In$_{3}$GaAl$_{3}$P$_{7}$ (R3m, No. 160), +1% biaxial strain in the (0001) plane by PBEsol → average volume per atom 22.8 Å^3/atom
NbAu (P4/mmm), +2% biaxial strain in the (001) plane by PET-OMat-S (machine-learned potential) → average volume per atom 18.1 Å^3/atom
Lu2Ni2O7 (Fd-3m) by r2SCAN → orientationally averaged effective hole mass (harmonic average) 1.463 m0, G$_{VRH}$ 124.8 GPa, Young's modulus (Voigt–Reuss–Hill average) 314.7 GPa, elastic stiffness coefficient c$_{11}$ 373.9 GPa, elastic stiffness coefficient c$_{12}$ 142.1 GPa
CsKOsO4 (I-4), on the lattice of CsRbOsO4 by r2SCAN → incompressibility 13 GPa
Ni$_{5}$Au (P4/mmm, No. 123) by MS0 → density of states within about 0.2 eV of the Fermi energy 0.784 states/eV per atom, DOS spin polarization near E$_{F}$ -57.28 %, largest on-site spin moment 0.771 μB
Ba$_{8}$Cu$_{3}$Au$_{3}$Zn$_{2}$ (Fmm2, No. 42), Fmm2 order with 25% unlike pairs by r2SCAN+SOC (remark: doubtful: it includes the strain energy of another functional's geometry) → total energy minus that of the Fmm2 configuration in which 100% of pairs are unlike -1.686 meV per atom
InAlCl$_{6}$ (C2, No. 5), +1% uniaxial strain along [100] by DD-PBE0 → onset of the high-absorption region (α ≥ 10/μm) 6.878 eV, R at 589 nm 7.253 %, real part of the complex refractive index at 589 nm 1.737, extinction coefficient k at 589 nm 0.000, real part of the complex refractive index at 193 nm 2.038, extinction coefficient k at 193 nm 0.000
PS3F (Pc) by LDA → calculated direct gap E$_{g}$,dir 2.222 eV
Ga2AlB2P5 (R3m), +1% uniaxial strain along [0001] by HSE06 → calculated direct gap E$_{g}$,dir 1.695 eV
C$_{5}$H$_{3}$At$_{2}$N (Fmm2, No. 42) by PET-MAD-S 1.6+D3(BJ) (machine-learned potential) → softest optical mode frequency at q = 0 (negative if unstable) 34.85 1/cm
CoIn$_{2}$S$_{4}$ (I$\bar{4}$, No. 82) by HSE06 → largest on-site spin moment 2.478 μB
B5PAs3Sb (R3m), +0.5% biaxial strain in the (0001) plane by r2SCAN → orientationally averaged effective hole mass (harmonic average) 0.274 m0, strain energy per atom 0.738 meV per atom, mean in-plane normal stress in the tension-positive convention 1.745 GPa
Hf$_{5}$TiC$_{2}$N$_{4}$ (C2/m, No. 12), +1.5% biaxial strain in the (001) plane by r2SCAN → average volume per atom 11.8 Å^3/atom
CdZn$_{3}$S$_{3}$Se (Cm, No. 8), on the lattice of MgZn3S3Se by N12 → calculated E$_{gap}$ 1.90 eV
rhodium (Fm$\bar{3}$m, No. 225), -1% uniaxial strain along [110] by PBEsol → density of states within about 0.2 eV of the Fermi energy 1.279 states/eV per atom, mean magnitude of the group velocity on the Fermi surface 6.211 10⁵ m/s, strain energy per atom 2.029 meV per atom, σ$_{uniaxial}$ (tensile > 0) -4.906 GPa
Fr$_{3}$KBr$_{4}$ (Cmmm, No. 65), -3% uniaxial strain along [010] by r2SCAN → average volume per atom 46.9 Å^3/atom
Pb2Zn2SeTe3 (P-4m2), at 6 GPa by LDA → average volume per atom 27.9 Å^3/atom
AuPS$_{2}$ (Pm, No. 6) by r2SCAN+D3(BJ) → calculated direct gap E$_{g}$,dir 1.058 eV
NbRuGe (P$\bar{6}$m2, No. 187) by HSE06 → calculated E$_{gap}$ 0.00 eV
LaY$_{2}$O$_{4}$ (Cmcm, No. 63), +1.5% biaxial strain in the (001) plane by r2SCAN-L (remark: doubtful: the average over energy may be far from the value at the Fermi level itself, and can even change the other way) → density of states within about 0.4 eV of the Fermi energy 0.263 states/eV per atom
C$_{10}$H$_{6}$Te$_{2}$ (P$\bar{1}$, No. 2), -1.2% biaxial strain in the (001) plane by HSE06+D3 → lattice parameter along the a axis 5.742 Å, b lattice parameter 8.040 Å, c lattice constant 10.44 Å, theoretical density 2.725 g/cm^3, mean nearest-neighbour distance 1.260 Å, smallest first-neighbour distance of hydrogen 1.081 Å
VB$_{4}$ (Immm, No. 71) by N12 → softest optical mode frequency at q = 0 (negative if unstable) 414.9 1/cm
Fe$_{10}$CoPd (C2/m, No. 12), -2% uniaxial strain along [010] by PBEsol → density of states within about 0.4 eV of the Fermi energy 0.867 states/eV per atom, DOS spin polarization near E$_{F}$ -5.50 %, largest on-site spin moment 2.697 μB, strain energy per atom 2.418 meV per atom, σ$_{uniaxial}$ (tensile > 0) -3.433 GPa
hexagonal lanthanum oxide (P$\bar{3}$m1, No. 164), +4.5% shear strain between [1-100] and [0001] by r2SCAN+SOC (remark: doubtful) → electron effective mass 1.34 m0
ScAl$_{2}$Ga$_{2}$N$_{5}$ (I$\bar{4}$m2, No. 119), +1% biaxial strain in the (001) plane by mTASK → calculated direct gap E$_{g}$,dir 3.828 eV
In3P2Sb (I4/mmm), at 2 GPa by r2SCAN → dilatation ΔV/V -2.663 %
La$_{2}$NiZnO$_{6}$ (R$\bar{3}$, No. 148) by r2SCAN → formation energy per atom -2.59 eV per atom
Ag2HfWO6 (Fm-3m) by r2SCAN → average volume per atom 12.6 Å^3/atom
Nb$_{2}$MoAu$_{2}$ (I4/mmm, No. 139) by HSE06 → formation energy per atom -0.19 eV per atom
BaCoSe$_{2}$O$_{8}$ (R$\bar{3}$, No. 148), spins up-up-down by B1WC → largest on-site spin moment 2.685 μB, energy relative to the state initialized with parallel spins 1.854 meV per Co atom
Pt$_{2}$Cu$_{3}$Ag$_{2}$ (R3m, No. 160) by PBEsol → formation energy per atom -0.02 eV per atom
YFeB (P4/nmm), at 16 GPa by PBEsol+DMFT → maximum dynamically screened moment of a d shell in the paramagnetic state 0.367 μB, largest instantaneous d-shell magnetic moment 1.745 μB, quasiparticle mass renormalisation 1.304